Computed values

When the complex formed by N incorporated on the O sublattice and N incorporated on the O sublattice in β-Ga2O3 (q = +2, 3-fold coordinated O site, Ci symmetry) is calculated with HSE06 at r2SCAN's lattice, the length of the defect's N-N bond is 1.232 angstrom. We ran r2SCAN+rVV10 on an N atom (bonded to N, and to Ti of the surface) of intact adsorbed N2O on pristine (101) facet of anatase TiO2 (surface concentration Γ = 0.86 nm⁻²) and found that its d(N–N) is 1.13 angstrom, its adsorbate–substrate bond distance d(N–Ti) is 2.50 angstrom and its perpendicular height above the outermost heavy atom of the adsorbate-free substrate is 1.4 angstrom.